{"compound": "Sc2S3 (scandium sesquisulfide)", "space_group": "Immm", "method": "GGA-PBEsol", "average volume per atom [Å³ per atom]": 20.8}
{"compound": "RbNa2CuO2", "space_group": "I4/mmm", "method": "GGA-PBEsol", "effective mass of electrons [m0]": 0.69}
{"compound": "RbLi2SeCl", "space_group": "I4mm", "system": "on the lattice of CsLi2SeCl", "method": "HSE", "calculated smallest valence-to-conduction band gap at the same k-point [eV]": 3.802}
{"compound": "Al3Ca", "space_group": "Fm-3m", "method": "PET-OMAD-S (machine-learned potential)", "minimum optical phonon frequency ω_min at the Γ point (imaginary modes negative) [cm⁻¹]": 188.2}
{"compound": "MoBiAs", "space_group": "C2/m", "method": "DFT-LDA", "DOS within ~0.2 eV of E_F [states/eV per atom]": 0.615}
{"compound": "Lu2RuNi3", "space_group": "R-3m", "system": "-1.2% biaxial strain in the (10-10) plane", "method": "r²SCAN+rVV10+SOC", "calculated bandgap [eV]": 0.00}
{"compound": "Al5As3Se3", "space_group": "Pmm2", "method": "GGA-PBEsol", "bulk modulus B_0 [GPa]": 48}
{"compound": "HfPbO4", "space_group": "Cmmm", "system": "on the lattice of HfSnO4", "method": "HSE", "calculated bandgap [eV]": 3.19}
{"compound": "CoTiSi", "space_group": "P63mc", "method": "r²SCAN-L", "ΔH_f [eV atom⁻¹]": -0.66}
{"compound": "Co4NiNb", "space_group": "F-43m", "system": "on the lattice of NbRhCo4", "method": "PET-OMat-S (machine-learned potential)", "remark": "without LO-TO splitting", "highest phonon wavenumber at q = 0 (without LO–TO splitting) [cm⁻¹]": 353}
{"compound": "ZrHfB4", "space_group": "P6/mmm", "system": "on the lattice of HfTaB4", "method": "GGA-PBEsol", "DOS within ~0.2 eV of E_F [states/eV per atom]": 0.094}
{"compound": "InRhO4", "space_group": "P21/c", "method": "MACE-MPA-0 (machine-learned potential)", "average volume per atom [Å³ per atom]": 12.2}